Simulation summary

We ran PET-OMAD-S (machine-learned potential) on In₄GaAs₂Sb₃ (#160) (remark: without LO-TO splitting) and found that its highest phonon wavenumber at q = 0 (without LO–TO splitting) is 210 cm-1.